DFT results

Task: estimate the ωB97M-V/SMD//B3LYP-D4 with 12 explicit outer waters result for [TiO(C2H3O2)(OH)3(H2O)]2− in water (octahedral, singlet, ligand bound by 1 carboxyl O; ligand, in any protonation state: acetate).
Answer: net IAO charge on the outer-sphere waters -0.56 e

Q: What does PBEsol + Kubo-Greenwood give for a random distribution of nitrogen vacancies in ditantalum nitride (Ta2N) (space group P-3m1, trigonal) (mean over directions with stationary atoms, defect-to-lattice-site ratio 12.1:100, or 36% of the nitrogen positions) (remark: not checked against measurements; a cell changed shape, which a film might not allow)?
A: The residual (zero-temperature) resistivity is 132 uOhm cm and the ratio of residual resistivity ρ0 to defect content is 11 μΩ cm per % of sites.